r²SCAN+rVV10//rev-vdW-DF2 gives SiH₃N(CH₃)₂ on the (321) surface of molybdenum (remark: the same calculation in rev-vdW-DF2 missed its lab check on binding energies; some starts fell apart, so it may be short-lived) a harmonic free energy of adsorption at 10 Pa (200 °C) of -1.94 eV, a harmonic free energy of adsorption at 10 Pa (300 °C) of -1.64 eV and a harmonic free energy of adsorption at 10 Pa (400 °C) of -1.35 eV.
harmonic transition-state theory on r²SCAN+rVV10//rev-vdW-DF2 gives the reaction Al(CH3CH(CH3)O)(N(CH3)2)* → Al(CH3CH(CH3)O)* + N(CH3)2* on Al-terminated Al3Ti(110) (remark: the same calculation in rev-vdW-DF2 missed its lab check on barriers) a log10 of the forward rate constant in s⁻¹ (200 °C) of 1.6, a log10 of the forward rate constant in s⁻¹ (300 °C) of 3.8, a log10 of the forward rate constant in s⁻¹ (400 °C) of 5.3 and a log10 of the backward rate constant in s⁻¹ (300 °C, per site at unit coverages) of 8.1.
ωB97M-V/SMD//B3LYP-D4 gives the first transition state in the aqueous cleavage of the Ge-Si bond of Ge(GeH3)2(OH)-SiH3 (a cluster model of SiGe) by HF2⁻ (3 further explicit waters, etchant at 1 mol/L, direct path with no adduct; at this point: Ge-F forms and Ge-Si breaks) a Ge-Si Wiberg bond order (bond to the leaving group) of 0.22, an intrinsic atomic orbital charge on the central Ge of 0.87 e, an intrinsic atomic orbital charge on the leaving Si of -0.24 e and a Ge-F Wiberg bond order (forming bond) of 0.48.
DFT-r2SCAN gives a Ga atom (bonded to 4 O; 3.81 Å from the defect) (the lower in coupling of 2 such) at interstitial H (charge -1; as H on metal; nearest metals Zn at 1.6 Å, Zn at 1.7 Å, Zn at 2.9 Å, Ga at 3.2 Å and In at 3.5 Å) in amorphous In-Ga-Zn oxide (In:Ga:Zn = 1:1:4) (remark: such values missed their lab check; a learned potential made the glass; usually not the lowest form at this charge; includes a lasting rearrangement of the glass) a quadrupole coupling C_Q of ⁷¹Ga of -18.8 MHz and a field-gradient asymmetry η of 0.30.
r²SCAN + transition-state theory with a kT/h prefactor gives V_O near the orthorhombic Hf₀.₅Zr₀.₅O₂(100)/amorphous SiO₂ interface (1.8 Å into the orthorhombic Hf0.5Zr0.5O2 from interface 1, total charge +1, reaction: H in the O vacancy → the vacancy + H on a nearby anion) (remark: one path at one site in one model; not checked against measurements) a log10 of the zero-point-corrected forward rate per second (at 125 °C) of -25.8 and a log10 of the zero-point-corrected forward rate per second (at 400 °C) of -9.7.
r²SCAN+rVV10 predicts that LaYbO₃ crystallizing in the ilmenite structure type (sp. gr. R-3, zero applied stress) (remark: not checked against measurements; the ilmenite-type cell's phonons weren't tested) has a shortest lattice constant of 5.875 Å, a middle lattice constant of 5.875 Å, a longest lattice constant of 15.349 Å, a volume per formula unit of 76.47 Å³ and a largest displacement from an ideal site of 0.13 Å.
ωB97M-V/SMD//B3LYP-D4 predicts that the aqueous cleavage of the Si-O bond of Si(OH)3-OAl(OH)3⁻ (a cluster model of a silicate of Al) by water (3 further explicit waters, in pure water, associative path) (remark: this method missed its lab check; the metal has fewer neighbors than in many solids, so may react far more easily than its film; the metal may hold too few waters; forms with a further bridge, which can be much lower, were left out) has a gas-phase electronic part of the Gibbs energy barrier at 25 °C of 140.9 kJ/mol, a continuum solvation part of the Gibbs energy barrier at 25 °C of -27.6 kJ/mol, a zero-point part of the Gibbs energy barrier at 25 °C of -6.8 kJ/mol, a thermal enthalpy part of the Gibbs energy barrier at 25 °C of -3.7 kJ/mol and an entropic (-TΔS) part of the Gibbs energy barrier at 25 °C of 7.0 kJ/mol.
r²SCAN+rVV10//rev-vdW-DF2 gives CHCHCH(ads) → C₂H₂(ads) + CH(ads) on PtSi(011) with Si termination, axes b < a < c (remark: the same calculation in rev-vdW-DF2 missed its lab check; the surface itself rearranges) an activation barrier from the adsorbed reactant of 2.62 eV.
ωB97M-V/SMD//B3LYP-D4 gives the aqueous reaction Si(OH)(NH2)2(NHSiH3) + H2O → SiH3(NH2) + Si(OH)2(NH2)2 (undissociated molecules at 1 mol/L in pure water, no explicit solvent) (remark: checked against only a few measurements) a Gibbs energy of reaction at 25 °C of -39.7 kJ/mol and an electronic energy of reaction of -24.9 kJ/mol.
DFT-PBEsol predicts that the band of the skeletal bend at B bonded to two F and Ru (mixed with the skeletal bend at Ru bonded to B and 9 Ru; the lower in wavenumber of 2 such; one mode per cell) at the reacting site before the step F* + BF2* → BF3 (earlier: BF3 dissociates at its bond to F) on bare (0001)-oriented Ru (cell area 1.0 nm²) (remark: not checked against measurements) has an infrared intensity (per cell, field normal to the surface) of 0.0 km/mol.
r²SCAN+rVV10 predicts that the reaction Sb (adatom) + P (top layer) → Sb (top layer) + P (adatom) (incorporation of an adatom) on clean InP(110) surface (1.47 nm² supercell) (remark: includes a rearrangement of the surface) has a change in the cell's outward dipole (with Sb in the top layer, and the P atom that it displaced as an adatom nearby, from the slab with Sb as an adatom) of -0.08 e Å.
rev-vdW-DF2 with HSE06 band edges gives Pt on Ge's site in GeSi3 (P-4m2) (an ordered alloy, with the pure elements as reservoirs) (remark: not checked against measurements) a formation energy with Fermi level in mid gap of 0.09 eV and a most stable charge with Fermi level in mid gap of 0.00 e.
LAK ΔSCF on r²SCAN geometries predicts that an O atom (neighbours Ga at 1.90 Å (which has 5 O), Ga at 1.99 Å (4 O), In at 2.13 Å (6 O), In at 2.43 Å (6 O); 2.79 Å from the defect) at an O vacancy (charge +2; the missing O was bonded to 1 In and 2 Ga; nearest metals Ga at 2.3 Å, Ga at 2.4 Å, In at 2.4 Å, Ga at 3.1 Å and Ga at 3.1 Å) in indium gallium oxide (amorphous, 2 In per 1 Ga) (remark: not checked against measurements; a learned potential made the glass; the structure isn't a minimum in HSE06; includes a lasting rearrangement of the glass; without the cell's charged background, about 0.2 eV higher per unit of positive charge) has a core-level O 1s binding-energy shift (relative to its element's mean in the defect-free film) of 0.56 eV.
CCSD(T)//ωB97X-D3(BJ) predicts that the gas-phase dissociative ionization e⁻ + HfMeF → HfMe⁺ + F + 2 e⁻ (remark: not checked against measurements; the spin-orbit correction may lower a closed shell slightly too much) has a thermochemical threshold energy at 0 K of 13.37 eV.
r²SCAN+rVV10 predicts that substitutional Cu on the W site in freestanding 2H-WS₂ monolayer (remark: such values missed their lab check) has a transition level above valence band (+1/0) of 0.22 eV, a transition level below conduction band (+1/0) of 1.75 eV, a transition level relative to the vacuum level (+1/0) of -5.73 eV, a transition level above valence band (0/-1) of 1.21 eV, a transition level below conduction band (0/-1) of 0.76 eV and a transition level relative to the vacuum level (0/-1) of -4.74 eV.
ωB97M-V//ωB97X-D3(BJ) predicts that the gas-phase ion-pair formation e⁻ + IrI(CO) → IrI⁻ + CO⁺ + e⁻ (remark: not checked against measurements; a ground state's spin is unsure) has a thermochemical threshold energy at 0 K of 14.59 eV.